Computed values

In-Ga-O in the amorphous phase (In:Ga at. ratio 1:1), Ga atom (neighbours O at 1.87, 1.90, 1.91, 1.93 and 2.29 Å; nearest metal Ga at 3.10 Å; 3.94 Å from the defect) at an O vacancy (charge +2; the missing O was bonded to 1 In and 2 Ga; nearest metals In at 2.1 Å, Ga at 2.2 Å, Ga at 2.3 Å, Ga at 2.7 Å and Ga at 3.2 Å) by HSE06 on r2SCAN geometries (remark: such values missed their lab check; a learned potential made the glass; includes a lasting rearrangement of the glass) => quadrupole coupling C_Q of ⁷¹Ga 26.1 MHz, field-gradient asymmetry η 0.39
rhodium silicide (Rh2Si) in Pnma, native Rh interstitial, non-split, open-site interstitial, lowest E_f of those found by RPBE + dilute-defect thermodynamics (remark: not checked against measurements) => effective (Arrhenius) formation energy at 300 °C (stoichiometric crystal) 3.81 eV, effective (Arrhenius) formation energy at 300 °C (0.2 at.% excess Rh) 3.36 eV, effective (Arrhenius) formation energy at 300 °C (0.2 at.% excess Si) 4.65 eV
amorphous-phase Y2Si2O7, reaction Si-O + H2O → Si-OH + H-O of one molecule with one Si-O bond, single reaction site chosen for low E_product, 1.7 Å bond, first shell of attacked Si: 4 O, of leaving O: 2 Si and 1 Y, θ at O = 128° and 139° relative to the bond by r2SCAN on r2SCAN+rVV10 geometries (remark: the same calculation in r2SCAN+rVV10 missed its lab check on reaction energies; a learned potential made the glass; other bonds change too; the search is unsure in glasses with a metal) => reaction energy (from the free gas and the empty glass, negative if favourable) -0.81 eV
amorphous Al2O3 with 7.2 OH per nm², reaction O-H* + MoO2Cl2 → O-MoO2Cl* + HCl at a full inhibitor layer of butyltrihydroxysilane (bound by Si(nBu)(OH)3 + OH* → SiC4H11O3* + H2O; 3.6 per nm²), 1.11 nm² cell, gas at 10 Pa by transition-state theory on HSE06-D3(BJ)//r2SCAN+rVV10 (remark: not checked against measurements; from a constrained structure, not a true saddle; one patch of a glass that a learned potential made; the separated products may be too high; the slab has a lower form; with estimated vibrations) => log10 of the net rate per site in s⁻¹, ignoring competing reactions (250 °C) -3.1, log10 of the net rate per site in s⁻¹, ignoring competing reactions (400 °C) -2.5, log10 of the net rate per site in s⁻¹, ignoring competing reactions (550 °C) -2.0
gas-phase ion-pair formation e⁻ + InCl(NMe2) → In(NMe2)⁺ + Cl⁻ + e⁻ by r2SCAN-D4//ωB97X-D3(BJ) (remark: not checked against measurements) => thermochemical threshold energy at 0 K 5.84 eV
gaseous MoH(N(CH3)2)3 by PBE0-D3(BJ)//ωB97X-D3(BJ) => energy of the singlet relative to the triplet 12.9 kJ/mol
gas-phase reaction AlH2Br → AlBr + H2 by PBE0-D3(BJ) (remark: the same calculation in ωB97M-V missed its lab check on main-group barriers) => activation enthalpy at 298 K (one step) 294.3 kJ/mol, activation entropy at 298 K and 1 bar (one step) 11 J/(mol K)
SiH3(NMe2) adsorbed on Si(111), with one Cl on each top Si atom, 0.87 intact molecules per nm² by r2SCAN+rVV10 => shortest nonbonded distance from adsorbate N to surface Cl 3.02 Å
clean W(110), full inhibitor layer of dichlorodimethylsilane (bound by SiMe2Cl2 → SiC2H6* + 2 Cl*), 2.0 molecules per nm² in a 1.48 nm² surface cell by r2SCAN+rVV10 (remark: its electronic state is in doubt) => diameter of the widest opening once the most weakly held molecule is removed 4.2 Å, fraction of the surface covered by the molecules' van der Waals spheres 0.83, diameter of the widest opening 2.4 Å, mean height of the molecules' top atoms above the surface 4.5 Å
gas-phase reaction ZrCp2Me2 → ZrCp2Me + Me by a collision-limit estimate on CCSD(T)//PBE0-D3(BJ) (remark: not checked against measurements) => log10 of an upper bound on the high-pressure rate constant in s⁻¹ (200 °C) -9.6, log10 of an upper bound on the high-pressure rate constant in s⁻¹ (300 °C) -4.6, log10 of an upper bound on the high-pressure rate constant in s⁻¹ (400 °C) -1.2
intermetallic AuAl in P21/m, single-crystalline, specularity parameter p = 0, average over crystal orientations by RPBE + a Boltzmann size-effect model (remark: not checked against measurements; its bulk resistivity comes from a calculation that missed its lab check) => thin-film resistivity at 295 K (5 nm thick) 29.0 μΩ cm, thin-film resistivity at 295 K (10 nm thick) 21.5 μΩ cm, thin-film resistivity at 295 K (20 nm thick) 17.6 μΩ cm, thin-film resistivity at 295 K (50 nm thick) 15.2 μΩ cm
gas-phase reaction Zr(tBu)Cl3 → ZrCl3 + tBu by CCSD(T)//PBE0-D3(BJ) (remark: not checked against measurements) => bond dissociation enthalpy at 298 K 261.7 kJ/mol
the reaction Mo((CH3)3CN)2(N(CH3)2)2* → Mo((CH3)3CN)(N(CH3)2)2* + (CH3)3CN* on Mo(110) by rev-vdW-DF2 (remark: this method missed its lab check) => activation barrier from the adsorbed reactant 0.46 eV, energy of the transition state relative to the gas-phase reactant -4.22 eV
intermetallic Al3Hf in I4/mmm, V_Al–V_Hf complex, D0_22 structure by GGA-PBEsol (remark: the same calculation in r2SCAN missed its lab check on diffusion in compounds) => migration barrier (in the basal plane) 1.31 eV, activation energy of diffusion, formation plus migration (in the basal plane, stoichiometric crystal at 300 °C) 5.17 eV
SiBr3Cl/t-WSi2(112) (Si-terminated) by rev-vdW-DF2 => Cl-Si bond length within the adsorbate 2.04 Å, longest Si-Br bond length within the adsorbate 2.22 Å
gaseous Ru(acac)3, name: tris(acetylacetonato)ruthenium by ωB97M-V//ωB97X-D3(BJ) (remark: not checked against measurements) => vertical ionization energy 6.92 eV, adiabatic ionization energy 6.69 eV, vertical electron affinity 1.33 eV, adiabatic electron affinity 1.68 eV, anion vertical detachment energy 1.76 eV
NiSi2 in Fm-3m, free-standing 0.76 nm thick (110) film, 4 atomic layers by r²SCAN (remark: this method missed its lab check on elements' work functions) => work function 4.60 eV
amorphous AlOF model, reaction Al* + F* + SiH4(g) → AlH* + SiH3F(g) at a top Al atom (originally bonded to 4 F and 2 O), rebuilt surface geometry, in-plane cell area 1.39 nm² by ωB97M-V//r2SCAN+rVV10 (remark: not checked against measurements; one site of one small amorphous model) => reaction energy of the ligand's uptake 0.78 eV
fluorinated monoclinic HfO2(-111), with 18.3 F per nm², ligand transfer F* + BCl3 → Cl* + BFCl2, which hands Cl to a top Hf atom (originally bonded to 5 F and 3 O), 1.31 nm² cell by rev-vdW-DF2//r2SCAN+rVV10 (remark: not checked against measurements; a surface atom is also pulled from its site; the starting site has a lower form; the surface is metastable, as it has a lower form) => reaction energy (from the separated reactants to the adsorbed products, before desorption) -0.23 eV
gas-phase association complex of WCl5 and Si(OCH3)(OSiH3)3 preceding formation of W(OSi(OSiH3)3)Cl4 with loss of CH3Cl, doublet; second reactant: a molecular model of a methoxy group; surface modeled: silica by ωB97X-D3(BJ) => W-Cl distance (bond that the reaction breaks) 2.31 Å, W-Cl Mayer bond order (bond that the reaction breaks) 1.09, C-O distance (bond that the reaction breaks) 1.46 Å, C-O Mayer bond order (bond that the reaction breaks) 0.81, W-O distance (bond that the reaction forms) 2.21 Å, W-O Mayer bond order (bond that the reaction forms) 0.32
sulfur incorporated on the aluminum sublattice at the Σ5 (310) symmetric tilt grain boundary about [001] in CsCl-type RuAl, GB solute coverage = 1.18 atoms nm⁻² by GGA-PBEsol (remark: not checked against measurements) => segregation energy from the same sort of site in bulk RuAl (negative if bound) (most stable site) -0.83 eV
the gas-phase dissociation InMe(NHMe) → InMe + NHMe by ωB97M-V//ωB97X-D3(BJ) (remark: not checked against measurements) => bond dissociation energy at 0 K 1.30 eV
wurtzite AlN, Ti substituting for Al, uncharged, 1 unpaired spin per defect, 1×10^20 defects per cm³, mean over directions by PBEsol (partly with r2SCAN force constants) + T-matrix and Boltzmann transport (remark: the same calculation in r2SCAN missed its lab check; leaves out scattering by the defect's spin or reorientation; the force constants are rough; sensitive to a small gap between the defect's levels) => lattice thermal conductivity at 300 K (with only the defect's mass change) 236 W/(m K), lattice thermal conductivity at 300 K (with only the defect's force-constant change) 167 W/(m K)
one additional In atom in an sp²-bonded amorphous BN network, in charge state +1, EF = (E_VBM + E_CBM)/2, averaged over the most favourable site per cell by HSE06 on r2SCAN geometries (remark: not checked against measurements; the glass is a bond-switching model; the glass settled further in some cells) => solution energy (against a free In atom) -2.14 eV